First-principles data

| compound | symmetry | case | method | remark | result |
|---|---|---|---|---|---|
| a-In–Ga–Zn–O with cation ratio In:Ga:Zn = 3:2:1 | - | Ga atom (bonded to 4 O; 2.57 Å from the defect) at interstitial H (charge -1; as H on metal; nearest metals Zn at 1.8 Å, In at 1.9 Å, Ga at 2.6 Å, Ga at 3.0 Å and In at 3.0 Å) | LAK on r2SCAN geometries | such values missed their lab check; a learned potential made the glass; usually not the lowest form at this charge | ⁷¹Ga QCC (C_Q) -19.9 MHz |
| β-Si3N4(0001) surface terminated with 6.0 NH2 and 6.0 NH per nm² | - | band of the torsion of CH3 bonded to C (one mode per cell) at the reacting site after the step N-H* + Mo(NtBu)2(NMe2)2 → N-Mo(NtBu)2(NMe2)* + HNMe2, 1.5 nm² supercell | rev-vdW-DF2 | such values missed their lab check in r2SCAN+rVV10; the product may have lower forms | harmonic vibrational frequency 270 cm⁻¹ |
| rutile GeO2 | P42/mnm | Al on Ge's site next to Al on Ge's site, charge -1, spin 1/2, about Cs symmetry, nucleus: O with 1 Ge at 1.97 Å and 2 Al at 1.97 to 2.01 Å, with the most spin | HSE06 | - | a_iso(¹⁷O) -53.8 MHz; anisotropic ¹⁷O hyperfine coupling constant b (A∥ = a + 2b) -124 MHz; quadrupolar coupling constant χ of oxygen-17 -12.2 MHz; electric field gradient asymmetry parameter 0.29; Voronoi spin population of the atom 0.816 electrons; s-projected spin magnetization within the atom's PAW sphere 0.013 electrons |
| m-hafnium oxide | - | complex of a Cu interstitial defect and a Sn dopant on a Hf site (Cu_i–Sn_Hf), charge +2, spin 1/2, about C1 symmetry, nucleus: O with 1 Cu at 1.93 Å, 2 Hf at 2.14 to 2.22 Å and 1 Sn at 2.15 Å, 1.93 Å from the atom with the most spin | HSE06 | - | l = 1 component of the spin population in the atom's PAW sphere 0.073 electrons |
| gaseous Sn(dmae)2 | - | name: bis(2-dimethylaminoethoxo)tin | binary-encounter-Bethe (BEB) theory on Hartree-Fock orbitals with an ωB97M-V threshold | not checked against measurements | total electron ionization cross section at 8 eV 0.224 Å²; total electron ionization cross section at 10 eV 0.874 Å²; total electron ionization cross section at 12 eV 1.92 Å²; total electron ionization cross section at 15 eV 4.41 Å²; total electron ionization cross section at 20 eV 10.7 Å²; total electron ionization cross section at 30 eV 20.8 Å² |
| monoclinic (P21/c) Hf0.5Zr0.5O2 with La on 9.38% of the cation sites and V on 9.38% of the cation sites | - | stress-free, one quasi-random Hf13Zr13La3V3O64 cell | PBEsol | - | tr(ε^S)/3 (static, relative) 24.7; lowest principal static dielectric constant at constant strain 19.9; intermediate principal value of the clamped static dielectric tensor 25.9; largest eigenvalue of the static dielectric tensor at fixed strain 28.4 |
| Si(110):H (1 H per top Si) | - | etch step (*Si)(*SiH)2Si• + ClF3(g) → (*Si)(*SiH)2SiF + ClF2(g) (the dangling bond taking F from ClF3), 1.25 nm² supercell | HSE06-D3(BJ)//r2SCAN+rVV10 with a ωB97M-V cluster correction | r2SCAN+rVV10 missed its lab check on barriers; a structure isn't fully relaxed; no saddle was found; other bonds change too; semilocal DFT tends to lower or remove radicals' barriers | maximum energy increase from any state to any later state along the reaction path, counting desorption 3.03 eV |
| reaction MoO2(acac)2* → MoO(acac)2* + O* on Mo(321) precovered with 1.2 acac per nm² | - | 1.67 nm² cell, acac: acetylacetonate | optB88-vdW//rev-vdW-DF2 | the same calculation in rev-vdW-DF2 missed its lab check on clean surfaces' barriers; the saddle has no imaginary mode on a rigid slab | ETS − EIS, with the adsorbed reactant as initial state 0.19 eV; ETS − E(gas-phase reactant) -5.92 eV |